First-principles data

| formula | symmetry | case | method | remark | result |
|---|---|---|---|---|---|
| Al7BN8 | Cm | Hf on Al's site, site 4b at 0.34 0.24 0.17 | DD-RSH-CAM | - | E(+1/0) - E_VBM 4.36 eV; E_CBM - E(+1/0) 1.61 eV; E(0/-1) - E_VBM 4.74 eV; E_CBM - E(0/-1) 1.22 eV; E(-1/-3) - E_VBM 5.64 eV; E_CBM - E(-1/-3) 0.32 eV |
| tetragonal Ta4CoP(110) surface | P4/mcc | Ta termination above Ta and, on the other side, Ta termination above CoP | r²SCAN | - | γ_avg 3.04 J/m^2; mean direction-averaged surface stress (tensile positive) 1.9 N/m |
| Co5Si | Pmmn | (130) surface, ending in Co5Si over Co5Si | r²SCAN | - | specific surface energy 2.00 J/m^2 |
| orthorhombic NaEuAsS4(110) surface | Ama2 | S termination above S and S | r²SCAN | - | specific surface energy 0.33 J/m^2 |
| monoclinic SrMgP3O2N5 | P2_1/c | O_{N} defect, Wyckoff position 4e at (0.32, 0.02, 0.7) | r²SCAN with HSE06 band edges | - | free-to-bound emission linewidth at 300 K (hole capture in charge state -1) 0.77 eV |
| monoclinic Ba3Cu2Ag4(010) surface | C2/m | Ba3Cu2Ag4 termination above Ba3Cu2Ag4 | r²SCAN | - | E_vac − EF 2.82 eV |
| tetragonal BaGd2PdO5(100) surface | P4/mbm | Gd termination above 2 O, from the bulk band edges | HSE | - | ionization potential 4.65 eV |
| orthorhombic Li2PdO2 | Immm | Pd_{Li} defect | r²SCAN with HSE06 band edges | - | ZPL energy for electron capture by the +1 charge state 1.81 eV; structural relaxation energy after a defect of charge +1 captures an electron 0.36 eV; mean phonon energy ħω for electron capture at q = +1 62 meV; Huang–Rhys factor S (lower bound, electron capture, q = +1) 5.8; classical barrier for electron capture by multiphonon emission at a center of charge +1 1.46 eV; PL peak position for radiative electron capture by the +1 charge state 1.45 eV |
| orthorhombic Lu2WO6 | P2_12_12_1 | C_{O} defect, Wyckoff site 4a, x = 0.18, y = 0.64, z = 0.82 | r²SCAN with HSE06 band edges | further charges may be stable | free-to-bound emission linewidth at 300 K (hole capture in charge state +1) 0.72 eV |
| Hf0.367Ti0.633S3 | P2_1/m | substitutionally disordered alloy | HSE | - | computed electronic band gap 1.36 eV |
| aluminium arsenide (AlAs) | - | Br_{i} migration, singly negative | HSE | not checked against measurements | E_mig for diffusion in three dimensions 0.74 eV |
| tetragonal BaSi2P2 | P4_2mc | Va_{Si} defect, Wyckoff position 4e at (0.17, 0.5, 0.61) | r²SCAN with HSE06 band edges | further charges may be stable | ZPL energy for electron capture by the +1 charge state 0.88 eV; structural relaxation energy after a defect of charge +1 captures an electron 0.33 eV; mean phonon energy ħω for electron capture at q = +1 26 meV; classical barrier for electron capture by multiphonon emission at a center of charge +1 0.22 eV; PL peak position for radiative electron capture by the +1 charge state 0.54 eV; PL FWHM (300 K, electron capture, initial charge +1) 0.32 eV |